Computed values

Q: What does optB88-vdW//rev-vdW-DF2 give for AlClI2* -> AlClI* + I* on γ-TiAl(110) with Al termination (remark: this method puts whole depositions too far uphill)?
A: The ΔEr (each adsorbed species calculated separately) is 0.01 eV.

Task: estimate the r²SCAN+rVV10//rev-vdW-DF2 result for AlCl3(ads) → AlCl2(ads) + Cl(ads) on NiAl(110) with mixed Al/Ni termination (remark: this method puts whole depositions too far uphill).
Answer: ΔEr (each adsorbed species calculated separately) 0.15 eV

Task: estimate the rev-vdW-DF2 result for SiF3I_ad → SiF3_ad + I_ad on IrSi (011) (Si-terminated, axes b < a < c) (remark: not checked against measurements).
Answer: ΔEr (each adsorbed species calculated separately) -1.66 eV

Q: What does optB88-vdW//rev-vdW-DF2 give for the reaction CH3CH2CH2* → CH3CH2CH* + H* on Co/Si-terminated CoSi(100) (remark: not checked against measurements)?
A: The ΔEr (each adsorbed species calculated separately) is 0.46 eV.

Q: What does optB88-vdW//rev-vdW-DF2 give for the decomposition of N2H4* to NH2NH* + H* on the (0001) surface of ruthenium precovered with ethylbenzene at 1.3 molecules per square nanometer (1.59 nm² cell, PhEt: ethylbenzene) (remark: not checked against measurements)?
A: The ΔEr (each adsorbed species calculated separately) is -0.73 eV.

Task: estimate the HSE06-D3(BJ)//r²SCAN+rVV10 result for the reaction N-H* + SiCl4 → N-SiCl3* + HCl on amorphous Si2N2O with surface coverages of 1.7 nm⁻² for NH2, 3.4 nm⁻² for OH and 3.4 nm⁻² for NH (surface cell area 1.18 nm²) (remark: not checked against measurements; its edge-sharing tetrahedra may be unusually reactive; one patch of a glass that a learned potential made; the slab has a lower form).
Answer: ΔE, separated reactants → separated products -0.23 eV

Task: estimate the optB88-vdW//rev-vdW-DF2 result for the conversion of adsorbed Ti(NH2)Cl4 to adsorbed Ti(HCl)(NH)Cl3 on the N/Ti-terminated TiN(100) surface (remark: this method puts whole depositions too far uphill).
Answer: ΔEr (each adsorbed species calculated separately) 1.29 eV

Q: What does r²SCAN+rVV10//rev-vdW-DF2 give for SiF_ads → F_ads + Si_ads on the (321) surface of molybdenum (remark: not checked against measurements)?
A: The ΔEr (each adsorbed species calculated separately) is -0.84 eV.

Task: estimate the r²SCAN+rVV10//rev-vdW-DF2 result for WOCl2_ads → WOCl_ads + Cl_ads on silicon-terminated tetragonal WSi2(112) (remark: this method puts whole depositions too far uphill).
Answer: ΔEr (each adsorbed species calculated separately) -1.03 eV

Task: estimate the r²SCAN+rVV10//rev-vdW-DF2 result for CH3CH(CH3)O(a) → CH3C(CH3)O(a) + H(a) on the W(110) facet (remark: not checked against measurements).
Answer: ΔEr (each adsorbed species calculated separately) -0.24 eV

Task: estimate the RPBE//r²SCAN+rVV10 result for the ligand transfer O* + NbF5 → O-NbF4* + F*, which hands F to a top Cu atom (originally bonded to 1 O) on unpassivated Cu2O(111) surface (1.24 nm² supercell) (remark: not checked against measurements).
Answer: ΔE from the separated reactants to the product 0.09 eV

Q: What does HSE06-D3(BJ)//r²SCAN+rVV10 give for the reaction [C2H3O2]* + Hf(NMe2)4 → NMe2* + [C2H3O2]Hf(NMe2)3* (Hf(NMe2)4 = tetrakis(dimethylamido)hafnium) at a full inhibitor layer of acetic acid (bound by AcOH + OH* → C2H3O2* + H2O; 5.7 per nm²) on native cobalt oxide, modelled as wurtzite CoO(0001) with 5.7 bridging OH/nm² (surface cell area 1.40 nm²) (remark: not checked against measurements)?
A: The final-state energy with products adsorbed, relative to reactants at infinite separation is 0.38 eV.

Q: What does optB88-vdW//rev-vdW-DF2 give for the loss of one H atom from adsorbed C2H4 to the Rh(111) surface, leaving CH2CH* and H*, at a CH3C precoverage of 6.0 per nm² (supercell area of 1.01 nm²) (remark: not checked against measurements)?
A: The ΔEr (each adsorbed species calculated separately) is 0.02 eV.

Q: What does RPBE//rev-vdW-DF2 give for the reaction Al(acac)I* → AlI* + acac* on Al/Sc-terminated Al3Sc(111) (acac: acetylacetonate) (remark: this method puts whole depositions too far uphill)?
A: The ΔEr (each adsorbed species calculated separately) is -0.24 eV.

Task: estimate the HSE06-D3(BJ)//r²SCAN+rVV10 result for the etch step H(g) → H (on its neighbour Si), with the surface's Ge-Si parted (the first reaction of H• near the Ge-Si dimer bond of (*Si)2(*SiH)GeH) on Si0.5Ge0.5(100)-(2×1), with one H on each dimer atom (at a site where one Si atom starts bonded to H at 1.49, Ge at 2.38, Ge at 2.39, Ge at 2.44 Å, 1.22 nm² cell) (remark: not checked against measurements; one random arrangement of the alloy).
Answer: ΔE from the separated reactants to the product -1.12 eV

Q: What does rev-vdW-DF2 give for the step in which adsorbed CH2C(N)CH2O and adsorbed O react to give adsorbed CH2C(N)CHO and adsorbed OH on Cu(111) (remark: not checked against measurements)?
A: The ΔEr (each adsorbed species calculated separately) is -0.53 eV.

Q: What does PBE0-D3(BJ) on r²SCAN+rVV10 geometries give for the reaction Ge-O + H2 → Ge-H + H-O of one molecule with one Ge-O bond in amorphous GeO2 (at one 1.74 Å bond picked as typical, with the attacked Ge bonded to 4 O, and the leaving O to 2 Ge at an angle of 126° to the bond) (remark: the same calculation in r2SCAN+rVV10 missed its lab check on reaction energies; a learned potential made the glass; reducing the cations instead may be far more favourable)?
A: The overall reaction energy from the free gas molecule and guest-free glass to the product (negative if downhill) is 0.18 eV.

Task: estimate the rev-vdW-DF2//r²SCAN+rVV10 result for the reaction [C2H2O2]H* + RuO4 → [C2H2O2]ORuO2(OH)* at a full inhibitor layer of acetic acid (bound by AcOH + NH2* → C2H3O2* + NH3; 4.3 per nm²) on amorphous Si3N4 with 4.3 NH2 and 4.3 NH per nm² (1.16 nm² cell) (remark: not checked against measurements; its edge-sharing tetrahedra may be unusually reactive; one patch of a glass that a learned potential made; the slab has a lower form).
Answer: final-state energy with products adsorbed, relative to reactants at infinite separation -0.84 eV

Q: What does optB88-vdW//r²SCAN+rVV10 give for the reaction Mo(PhEt)2 → Mo(PhEt)* + PhEt (Mo(PhEt)2 = bis(ethylbenzene)molybdenum) on amorphous SiO2 film surface with an areal OH density of 4.1/nm² (surface cell area 1.45 nm²) (remark: not checked against measurements; one patch of a glass that a learned potential made; the slab has a lower form)?
A: The ΔE, separated reactants → separated products is 1.31 eV.

Q: What does optB88-vdW//rev-vdW-DF2 give for RhI* → Rh* + I* on the Al,Rh-terminated (110) face of RhAl (remark: this method puts whole depositions too far uphill)?
A: The ΔEr (each adsorbed species calculated separately) is 0.10 eV.

Task: estimate the r²SCAN+rVV10//rev-vdW-DF2 result for splitting of chemisorbed CH2OH into adsorbed CHOH and a hydrogen adatom on Si-terminated CoSi2(111) (remark: not checked against measurements).
Answer: ΔEr (each adsorbed species calculated separately) -0.07 eV

Q: What does HSE06-D3(BJ)//r²SCAN+rVV10 give for the reaction SnCl4(g) → SnCl3* + Cl* (dissociative adsorption) at neighbouring atoms of two dimers in one row (bare Si and bare Si) on otherwise H-covered Si(001)-2×1 (2.36 nm² cell) (remark: not checked against measurements)?
A: The ΔE_rxn from the separated reactants to the product is -3.67 eV.

Task: estimate the ωB97M-V//r²SCAN+rVV10 result for the reaction O-[C4H12NSi]* + Hf(NMe2)4 → O-Hf(NMe2)3* + [C4H12NSi]NMe2 (Hf(NMe2)4 = tetrakis(dimethylamido)hafnium) at a full inhibitor layer of bis(dimethylamino)dimethylsilane (bound by SiMe2(NMe2)2 + H* → SiC4H12N* + C2H7N; 3.1 per nm²), less one molecule per cell, on amorphous Ta2O5 film surface with an areal OH density of 4.7/nm² (surface cell area 1.27 nm²) (remark: not checked against measurements; one patch of a glass that a learned potential made; other bonds change too; the slab has a lower form).
Answer: final-state energy with products adsorbed, relative to reactants at infinite separation -0.33 eV and ΔE, separated reactants → separated products -0.48 eV

Task: estimate the ωB97M-V//r²SCAN+rVV10 result for the reaction [C4H9S]* + HfCl4 → Cl* + [C4H9S]HfCl3 at a full inhibitor layer of butanethiol (bound by BuSH + OH* → C4H9S* + H2O; 3.3 per nm²), less one molecule per cell, on amorphous HfO2 film surface with an areal OH density of 6.7/nm² (surface cell area 1.19 nm²) (remark: not checked against measurements; one patch of a glass that a learned potential made; the separated products may be too high).
Answer: ΔE, separated reactants → separated products 0.64 eV